1. CaMg₂Sb₂ (P3̄m1): WC calculated smallest direct gap 1.383 eV